Zn2GeAs3 [Cm] by r2SCAN => formation energy per atom -0.17 eV/atom
PdAu5Cu4 [Cmmm] by HSE06 => calculated band gap 0.00 eV
Nb3Co8Pt [P3m1], at 12 GPa by PBEsol => net spin moment 0.11 μB/atom
NiCr2SnO6 [R3], +1.5% biaxial strain in the (11-20) plane, other dimensions held by r2SCAN => net spin moment 0.40 μB/atom
Au5InF8 [R-3m] by PBEsol => formation energy per atom -0.74 eV/atom
Ni2Pd4Cu3In3 [P3m1], at 9 GPa by PBEsol => cell volume per atom 13.7 Å³/atom
Al4Se4TeS [Pmm2], +3% biaxial strain in the (100) plane, other dimensions held by evGW@r2SCAN => calculated band gap 4.09 eV
Y2ZrIr3 [P4/mmm], +2% biaxial strain in the (001) plane by PBEsol => cell volume per atom 19.1 Å³/atom
Fe2Si [P-62m] by mBEEF => calculated band gap 0.00 eV
Mn2Fe5In [I4/mmm] by PBEsol (remark: doubtful) => density of states within about 0.2 eV of the Fermi energy 1.242 states/eV per atom, spin polarization around the Fermi energy 15.57 %
Cu3AuZn [C2/c] by BEEF-vdW => density of states within about 0.2 eV of the Fermi energy 0.277 states/eV per atom
BeCdHgTe3 [P3m1] by PBEsol => hole effective mass (harmonic mean over directions) 0.125 m_e, G_VRH 17.23 GPa, Hill-averaged Young's modulus 45.88 GPa, elastic tensor component C11 66.66 GPa, elastic tensor component C12 31.86 GPa